compound, space group, system, functional, remark, result
orthorhombic TiSi2 (titanium disilicide), Fddd, "Si_i, a < b < c", PBEsol + transition-state theory with r²SCAN vibrations, the same calculation in r2SCAN missed its lab check on diffusion in compounds, log10 of the defect's own diffusion coefficient in cm²/s at 300 °C (along b) -5.5
Si adatom on Fe2P-structured Pd2Si(11-21) with mixed Pd–Si termination, -, lowest-energy surface reconstruction found within the (1×1) cell, r²SCAN + transition-state theory with r²SCAN vibrations, "this method missed its lab check on pure metals' adatoms; the vibrations may not be converged with the k-points; the crystal distorts easily, so it may depend on the cell; may be far off, as the crystal is nearly unstable; the path runs obliquely to this direction", "log10 of the defect's own diffusion coefficient in cm²/s at 300 °C (across [11-2]) -7.5; log10 of the surface mass-transport diffusivity δD in cm³/s at 100 °C (across [11-2], stoichiometric crystal) -29.6; log10 of the surface mass-transport diffusivity δD in cm³/s at 300 °C (across [11-2], stoichiometric crystal) -22.8; log10 of the surface mass-transport diffusivity δD in cm³/s at 400 °C (across [11-2], stoichiometric crystal) -21.1"
monoclinic AlAu, P2_1/m, "substitutional Au on the Al sublattice paired with a single Al vacancy, angle between the a and c axes of 92°", r²SCAN + transition-state theory with r²SCAN vibrations, this method missed its lab check on diffusion in compounds; a lower path may exist, log10 of the defect's own diffusion coefficient in cm²/s at 300 °C (along b) -8.4
V_Si on Si-terminated R-3m CaSi2(0001), -, "ideal bulk truncation, energetically most favorable termination", PBEsol + transition-state theory with r²SCAN vibrations, the same calculation in r2SCAN missed its lab check on pure metals' adatoms; this ideal face wouldn't be stable in equilibrium, log10 of the defect's own diffusion coefficient in cm²/s at 300 °C -1.5; log10 of the surface mass-transport diffusivity δD in cm³/s at 100 °C (stoichiometric crystal) -23.6; log10 of the surface mass-transport diffusivity δD in cm³/s at 300 °C (stoichiometric crystal) -18.1; log10 of the surface mass-transport diffusivity δD in cm³/s at 400 °C (stoichiometric crystal) -16.5
the Cu vacancy on Al-terminated C2/m CuAl(11-1), -, "top atoms shifted to the lowest form found in the cut's own cell, cell with β = 125°", PBEsol + transition-state theory with r²SCAN vibrations, the same calculation in r2SCAN missed its lab check on pure metals' adatoms; its lowest form is Al vacancy plus Al on Cu's site; a lower path may exist; this form of the face wouldn't be stable in equilibrium, log10 of the defect's own diffusion coefficient in cm²/s at 300 °C (along [1-10]) -13.2
vacancy left by removing one Si atom from the Si/Zr-terminated (111) surface of CrB-type ZrSi, -, "ideal bulk truncation, energetically most favorable termination", PBEsol + transition-state theory with r²SCAN vibrations, the same calculation in r2SCAN missed its lab check on pure metals' adatoms, "log10 of the defect's own diffusion coefficient in cm²/s at 300 °C (along [1-10]) -28.4; log10 of the surface mass-transport diffusivity δD in cm³/s at 100 °C (along [1-10], stoichiometric crystal) -79.7; log10 of the surface mass-transport diffusivity δD in cm³/s at 300 °C (along [1-10], stoichiometric crystal) -54.9; log10 of the surface mass-transport diffusivity δD in cm³/s at 400 °C (along [1-10], stoichiometric crystal) -48.0"
"RhSi(100) surface Si vacancy (B20, Rh/Si-terminated)", -, "ideal bulk truncation, energetically most favorable termination", RPBE + transition-state theory with r²SCAN vibrations, the same calculation in r2SCAN missed its lab check on pure metals' adatoms, "log10 of the defect's own diffusion coefficient in cm²/s at 300 °C (along the faster of two perpendicular surface axes) -11.8; log10 of the surface mass-transport diffusivity δD in cm³/s at 100 °C (along the faster of two perpendicular surface axes, stoichiometric crystal) -33.9; log10 of the surface mass-transport diffusivity δD in cm³/s at 300 °C (along the faster of two perpendicular surface axes, stoichiometric crystal) -25.6; log10 of the surface mass-transport diffusivity δD in cm³/s at 400 °C (along the faster of two perpendicular surface axes, stoichiometric crystal) -23.3"
the Ta vacancy on Si-terminated CuAl2-type Ta2Si(211), -, top atoms shifted to the lowest form found in the cut's own cell, PBEsol + transition-state theory with r²SCAN vibrations, the same calculation in r2SCAN missed its lab check on pure metals' adatoms; a lower path may exist; a lower form of the defect may exist; this form of the face wouldn't be stable in equilibrium, "log10 of the defect's own diffusion coefficient in cm²/s at 300 °C (along [-111]) -41.3; log10 of the surface mass-transport diffusivity δD in cm³/s at 100 °C (along [-111], stoichiometric crystal) -91.8; log10 of the surface mass-transport diffusivity δD in cm³/s at 300 °C (along [-111], stoichiometric crystal) -63.2; log10 of the surface mass-transport diffusivity δD in cm³/s at 400 °C (along [-111], stoichiometric crystal) -55.3"
the Sc adatom on Sc/Si-terminated CrB-type ScSi(001), -, ideal cut, RPBE + transition-state theory with r²SCAN vibrations, the same calculation in r2SCAN missed its lab check on pure metals' adatoms; uses lower magnetic states in which it wasn't relaxed, "log10 of the defect's own diffusion coefficient in cm²/s at 300 °C (along [100]) -12.4; log10 of the surface mass-transport diffusivity δD in cm³/s at 100 °C (along [100], stoichiometric crystal) -45.1; log10 of the surface mass-transport diffusivity δD in cm³/s at 300 °C (along [100], stoichiometric crystal) -32.6; log10 of the surface mass-transport diffusivity δD in cm³/s at 400 °C (along [100], stoichiometric crystal) -29.2"
Si adatom on Mo/Si-terminated A15 Mo3Si(211), -, "ideal bulk truncation, energetically most favorable termination", PBEsol + transition-state theory with r²SCAN vibrations, the same calculation in r2SCAN missed its lab check on pure metals' adatoms; this ideal face wouldn't be stable in equilibrium, log10 of the defect's own diffusion coefficient in cm²/s at 300 °C (across [01-1]) -10.5
Ni2Al3, P-3m1, interstitial Ni, RPBE + transition-state theory with r²SCAN vibrations, the same calculation in r2SCAN missed its lab check on diffusion in compounds, log10 of the defect's own diffusion coefficient in cm²/s at 300 °C (in the basal plane) -21.1
Ni2Si, Pnma, Si on Ni's site paired with one Ni vacancy, r²SCAN + transition-state theory with r²SCAN vibrations, this method missed its lab check on diffusion in compounds, log10 of the defect's own diffusion coefficient in cm²/s at 300 °C (along a) -14.4
cubic CoSi2 (cobalt disilicide), Fm-3m, Si_i, PBEsol + transition-state theory with r²SCAN vibrations, the same calculation in r2SCAN missed its lab check on diffusion in compounds; its lowest form is Si on Co's site plus Co interstitial; the vibrations may not be converged with the k-points, log10 of the defect's own diffusion coefficient in cm²/s at 300 °C -23.9
adatom of silicon on the Si-terminated (011) facet of NiSi in the MnP structure, -, "ideal bulk truncation, energetically most favorable termination", PBEsol + transition-state theory with r²SCAN vibrations, the same calculation in r2SCAN missed its lab check on pure metals' adatoms, log10 of the defect's own diffusion coefficient in cm²/s at 300 °C (across [100]) -5.1
cubic Al2Sc, Fd-3m, V_Al, RPBE + transition-state theory with r²SCAN vibrations, the same calculation in r2SCAN missed its lab check on diffusion in compounds, log10 of the defect's own diffusion coefficient in cm²/s at 300 °C -6.5
the Al adatom on Al-terminated D513 Cu2Al3(0001), -, ideal cut, RPBE + transition-state theory with r²SCAN vibrations, "the same calculation in r2SCAN missed its lab check on pure metals' adatoms; another, rearranged cut of this plane is lower; this ideal face wouldn't be stable in equilibrium", log10 of the defect's own diffusion coefficient in cm²/s at 300 °C -7.7
orthorhombic HfSi2 (hafnium disilicide), Cmcm, V_Si, PBEsol + transition-state theory with r²SCAN vibrations, the same calculation in r2SCAN missed its lab check on diffusion in compounds, log10 of the defect's own diffusion coefficient in cm²/s at 300 °C (along b) -16.3
orthorhombic AlCu3, Pmmn, "V_Cu, axes labelled so that a is shorter than b", RPBE + transition-state theory with r²SCAN vibrations, the same calculation in r2SCAN missed its lab check on diffusion in compounds, log10 of the defect's own diffusion coefficient in cm²/s at 300 °C (along c) -8.0
vacancy on the Al sublattice at the Al/Zr-terminated (100) facet of L1_2-type Zr3Al, -, lowest-energy surface reconstruction found within the (1×1) cell, PBEsol + transition-state theory with r²SCAN vibrations, the same calculation in r2SCAN missed its lab check on pure metals' adatoms, log10 of the defect's own diffusion coefficient in cm²/s at 300 °C -14.5; log10 of the surface mass-transport diffusivity δD in cm³/s at 100 °C (stoichiometric crystal) -44.6; log10 of the surface mass-transport diffusivity δD in cm³/s at 300 °C (stoichiometric crystal) -32.1; log10 of the surface mass-transport diffusivity δD in cm³/s at 400 °C (stoichiometric crystal) -28.6